DFT results

We ran transition-state theory on rev-vdW-DF2//r²SCAN+rVV10 on the reaction O-[C3H9Si]* + HfCl4 → O-HfCl3* + [C3H9Si]Cl at a full inhibitor layer of (dimethylamino)trimethylsilane (bound by SiMe3(NMe2) + H* → SiC3H9* + C2H7N; 3.1 per nm²) on OH-terminated monoclinic HfO$_2$($\bar{1}$11) (2.3 terminal and 2.3 bridging OH nm⁻²) (1.31 nm² cell, gas at 10 Pa) (remark: not checked against measurements; a higher saddle may lie on the way; with estimated vibrations) and found that its log10 of the net rate per site in s⁻¹, ignoring competing reactions (150 °C) is -30.3, its log10 of the net rate per site in s⁻¹, ignoring competing reactions (250 °C) is -24.8 and its log10 of the net rate per site in s⁻¹, ignoring competing reactions (350 °C) is -21.1.

When the reaction O-H* + SiCl4 → O-SiCl3* + HCl on amorphous Al2O3 with 7.2 OH per nm² (1.11 nm² cell, gas at 10 Pa) is calculated with transition-state theory on r²SCAN+rVV10 (remark: this method missed its lab check on sticking probabilities; a lower path may exist; an adduct forms first, over the path's highest saddle; includes a surface proton's move; one patch of a glass that a learned potential made; other bonds change too; the slab has a lower form), the log10 of the net rate per site in s⁻¹, ignoring competing reactions (150 °C) is 3.8, the log10 of the net rate per site in s⁻¹, ignoring competing reactions (250 °C) is 3.2, the log10 of the net rate per site in s⁻¹, ignoring competing reactions (350 °C) is 2.7 and the log10 of the net rate per site in s⁻¹, ignoring competing reactions (450 °C) is 2.3.

We ran transition-state theory on r²SCAN+rVV10 on the reaction Ru(PhEt)(Et-chd) → C16H21Ru* + H* (by C-H scission; Ru(PhEt)(Et-chd) = (1-ethyl-1,4-cyclohexadiene)(ethylbenzene)ruthenium) on O-terminated TiN(111) with 1 ML O on the sites of the next N layer and H on 1/3 of the O atoms (0.93 nm² cell, gas at 10 Pa) (remark: this method missed its lab check on sticking probabilities; crowded by its periodic images; the product can fall back, so it assumes a further step that takes 1 s; with estimated vibrations) and found that its log10 of the net rate per site in s⁻¹, ignoring competing reactions (150 °C) is -33.0, its log10 of the net rate per site in s⁻¹, ignoring competing reactions (250 °C) is -29.1, its log10 of the net rate per site in s⁻¹, ignoring competing reactions (350 °C) is -27.2 and its log10 of the net rate per site in s⁻¹, ignoring competing reactions (450 °C) is -25.8.

When the reaction O-H* + Ru(tmm)(CO)3 → O-Ru(CO)3(tmm·H)* (Ru(tmm)(CO)3 = tricarbonyl(trimethylenemethane)ruthenium) on α-cristobalite SiO$_2$(101) surface with a single-silanol density of 4.9 nm⁻² (1.63 nm² cell, gas at 10 Pa) is calculated with transition-state theory on r²SCAN+rVV10 (remark: this method missed its lab check on sticking probabilities; the product can fall back, so it assumes a further step that takes 1 s; the saddle may be that of another motion), the log10 of the net rate per site in s⁻¹, ignoring competing reactions (150 °C) is -7.7, the log10 of the net rate per site in s⁻¹, ignoring competing reactions (250 °C) is -8.1, the log10 of the net rate per site in s⁻¹, ignoring competing reactions (350 °C) is -9.0 and the log10 of the net rate per site in s⁻¹, ignoring competing reactions (450 °C) is -9.7.